We ran r²SCAN+rVV10 on Sb2TeSe2 [Pnma] and found that its calculated smallest valence-to-conduction band separation at the same k-point is 0.84 eV.
When SnAl₂CaAs₄ [I4̄2m] (temperature: 300) is calculated with Boltzmann equation in PET-MAD, on a structure that the potential relaxed and DFT didn't, the coherence (tunnelling) conductivity normalised to total κ_L at 300 K (BTE, MLIP force constants) is 2.22 %, the proportion of heat-carrying phonon scattering due to 4-phonon interactions at 300 K (Peierls-Boltzmann equation, machine-learning force field) is 9.4 %, the MLIP-BTE mean free path Λ_50 at 50% thermal conductivity accumulation at 300 K is 19.5 nm, the MLIP lattice thermal conductivity in the a direction at 300 K from the phonon BTE is 4.84 W/m·K, the lattice contribution to the thermal conductivity along b at 300 K (Boltzmann transport, ML interatomic potential) is 4.84 W/m·K and the κ_L,c(300 K) from MLIP + phonon BTE is 3.30 W/m·K.
When Y7Rh3 [P63mc] is calculated with r²SCAN, the formation enthalpy is -0.61 eV/atom.
When Al₇YN₈(010) [Cm] is calculated with r²SCAN, the γ_surf is 2.09 J/m2.
When VGdO₃ [Pnma] is calculated with r²SCAN, the proportion of the positive part of the thermal expansion coefficient α at 300 K cancelled by phonons with Grüneisen parameter γ < 0, from the r2SCAN functional is 2 %, the mean linear thermal expansion coefficient at 300 K within the full quasi-harmonic approximation (r2SCAN) is 4.3 10⁻⁶/K and the r2SCAN thermal pressure coefficient between 300 and 1000 K is 2.40 MPa/K.
When tapiolite Ta₂FeO₆ is calculated with HSE06, the calculated smallest valence-to-conduction band separation at the same k-point is 2.54 eV and the calculated energy gap including spin-orbit interaction is 2.48 eV.
We ran r²SCAN on Al₂ZnHf(111) [P4/mmm] and found that its work function φ is 4.52 eV.
We ran HSE06 on TaMgLaSrO₆ [Pc] and found that its calculated VBM–CBM gap is 5.83 eV.
We ran r²SCAN on Zn₂MgTe₃(130) [Imm2] and found that its γ_surf is 0.45 J/m2.
We ran r²SCAN on RhSrP(201) [P2₁3] and found that its γ_surf is 1.15 J/m2.
When Sr3Pt3Si [C2/m] is calculated with r²SCAN, the bulk elastic modulus is 54 GPa.
When Cr₂AgSe₄(110) [Fd3̄m] is calculated with r²SCAN, the γ_surf is 0.70 J/m2.
We ran strained cells' stresses (r²SCAN+rVV10) on MgCd2ZnTe4 [I-4] and found that its longitudinal elastic modulus (AMSET input) is 64 GPa.
When Ni₂Sc₇Te₂ [Imm2] is calculated with r²SCAN (remark: the magnetic order is undecided), the magnetic moment per atom is 0.06 μB/atom.
We ran r²SCAN+U on CdCuSrF₇ [P2₁/c] and found that its mass density is 5.13 g/cm3 and its formation energy with respect to competing phases is -5 meV per atom.
When PrRbO₂ [R3̄m] is calculated with Boltzmann equation in r²SCAN, the coherence fraction κ_C/(κ_P + κ_C) at 300 K from r2SCAN BTE calculations is 2.93 %, the max-to-min anisotropy ratio of the phonon thermal conductivity at 300 K from r²SCAN BTE calculations is 2.36, the minimum principal component of κ_ph(300 K) from the BTE at the r²SCAN level is 2.80 W/m·K, the average frequency-normalised phonon linewidth at 300 K (Boltzmann transport, r2SCAN) is 2.64 % and the isotropic average of the lattice thermal conductivity at 300 K at the r2SCAN level is 5.34 W/m·K.
When Zr3Tc2Pd [P4/mmm] is calculated with r²SCAN, the r2SCAN electron-phonon resistivity at 300 K in the lowest-resistivity direction, including any SOC correction is 8.40 μΩ-cm.
We ran a photodiode's simulation (drift-diffusion, with HSE06's gap and AMSET on r²SCAN's bands) on AuAlO2 [R-3m] and found that its PD bandwidth is 7.16 GHz, its efficiency-bandwidth product is 7.16 GHz, its saturation photocurrent per unit area is 334.1 A/cm² and its QE (λ = 355 nm) is 100 %.
When La2Sc2Si2O [I4/mmm] (gap: HSE06) is calculated with PBEsol, with independent particles, the thickness giving an optical density (OD) of 3 at a wavelength of 193 nm is 46 nm, the refractive index n of the film at 193 nm is 1.39 and the Im(ñ) of the film at 193 nm is 2.36.
When Zr₅Sb₃S [P6₃/mcm] is calculated with GGA-PBEsol, the average volume per atom is 20.3 A^3/atom.
We ran r²SCAN+rVV10 on rhombohedral AlBiO₃ [R3c] and found that its average volume per atom is 11.0 A^3/atom.
We ran r²SCAN on V₂TiC [Cmcm] and found that its formation enthalpy is -0.44 eV/atom.
We ran r²SCAN with independent particles and HSE06's gap, where absorption reaches 1 per μm on CaMg2N2 [P-3m1] (gap: HSE06, wavelength: 405, thickness: 500) and found that its photon energy at α = 1 × 10⁴ cm⁻¹ is 3.31 eV.
We ran Boltzmann equation in the hybrid HSE06 on V₂CaO₅ [Pmmn] (remark: without scattering by spins) and found that its max-to-min anisotropy ratio of the phonon thermal conductivity at 300 K from HSE06 BTE calculations is 1.94, its lattice thermal conductivity along the least conductive direction at 300 K (BTE, HSE06) is 3.59 W/m·K, its direction-averaged lattice thermal conductivity κ_lat at 300 K from the HSE06 phonon BTE is 5.48 W/m·K and its average lattice thermal conductivity at 300 K for a grain size of 50 nm (HSE06) is 4 W/m·K.